DFT results

formula	symmetry	theory	result
SnInAu4Mg2	R-3m, rhombohedral	r²SCAN	Sn 5s orbital occupancy per atom 1.7; centre of gravity of the occupied Sn 5s states with respect to the Fermi energy -7.53 eV; Sn 5p orbital occupancy per atom 3.3; centre of gravity of the occupied Sn 5p states with respect to the Fermi energy -4.02 eV
CeVO4F	C2/m	r²SCAN	O 2p orbital occupancy per atom 4.7; centroid of the occupied O 2p PDOS (E_VBM = 0) -2.00 eV; F 2p orbital occupancy per atom 5.4; centroid of the occupied F 2p PDOS (E_VBM = 0) -2.73 eV
PdAc3O6	P-1, triclinic	r²SCAN	Pd 4d orbital occupancy per atom 8.2; centroid of the occupied Pd 4d PDOS (E_VBM = 0) -2.76 eV; Ac 6d orbital occupancy per atom 1.1; centroid of the occupied Ac 6d PDOS (E_VBM = 0) -2.36 eV; Ac 5f orbital occupancy per atom 0.4; centroid of the occupied Ac 5f PDOS (E_VBM = 0) -1.76 eV
Ag5PdMg4	C2/m, monoclinic	r²SCAN	Pd 4d orbital occupancy per atom 9.7; centre of gravity of the occupied Pd 4d states with respect to the Fermi energy -2.86 eV; Ag 4d orbital occupancy per atom 9.9; centre of gravity of the occupied Ag 4d states with respect to the Fermi energy -5.22 eV
In9Ir4Sc11	Cmmm, orthorhombic	r²SCAN	Sc 3d orbital occupancy per atom 1.8; centre of gravity of the occupied Sc 3d states with respect to the Fermi energy -1.92 eV; Ir 5d orbital occupancy per atom 8.1; centre of gravity of the occupied Ir 5d states with respect to the Fermi energy -2.70 eV; In 5s orbital occupancy per atom 1.2; centre of gravity of the occupied In 5s states with respect to the Fermi energy -5.98 eV
Ca8SrBa6	R-3, rhombohedral	r²SCAN	Ba 5p orbital occupancy per atom 6.0; centre of gravity of the occupied Ba 5p states with respect to the Fermi energy -14.63 eV
BaBiO5As	P-1, triclinic	r²SCAN	Ba 5p orbital occupancy per atom 5.9; centroid of the occupied Ba 5p PDOS (E_VBM = 0) -10.24 eV; Bi 6s orbital occupancy per atom 1.7; centroid of the occupied Bi 6s PDOS (E_VBM = 0) -7.81 eV; Bi 6p orbital occupancy per atom 1.4; centroid of the occupied Bi 6p PDOS (E_VBM = 0) -3.02 eV
AlTeI	C2/m	r2SCAN+rVV10	Al 3p orbital occupancy per atom 1.8; Te 5s orbital occupancy per atom 1.7; centroid of the occupied Te 5s PDOS (E_VBM = 0) -10.50 eV; Te 5p orbital occupancy per atom 4.3; centroid of the occupied Te 5p PDOS (E_VBM = 0) -2.17 eV; I 5p orbital occupancy per atom 5.3
Ni3As2Se2	C2/m, monoclinic	r²SCAN	Ni 3d orbital occupancy per atom 8.8; centre of gravity of the occupied Ni 3d states with respect to the Fermi energy -2.48 eV; As 4s orbital occupancy per atom 1.8; centre of gravity of the occupied As 4s states with respect to the Fermi energy -11.41 eV; As 4p orbital occupancy per atom 3.5; centre of gravity of the occupied As 4p states with respect to the Fermi energy -4.00 eV
RhLa2Ge3	P6/mmm, hexagonal	r²SCAN	Ge 4s orbital occupancy per atom 1.3; centre of gravity of the occupied Ge 4s states with respect to the Fermi energy -8.80 eV; Ge 4p orbital occupancy per atom 2.8; centre of gravity of the occupied Ge 4p states with respect to the Fermi energy -2.88 eV
Na2LiGaBr4	Imma	r2SCAN+rVV10	Ga 4s orbital occupancy per atom 1.9; centroid of the occupied Ga 4s PDOS (E_VBM = 0) -2.94 eV; Ga 4p orbital occupancy per atom 1.0; Br 4p orbital occupancy per atom 5.6; centroid of the occupied Br 4p PDOS (E_VBM = 0) -2.60 eV
SrF2	P-62m, hexagonal	r²SCAN	F 2p orbital occupancy per atom 5.8; centroid of the occupied F 2p PDOS (E_VBM = 0) -0.90 eV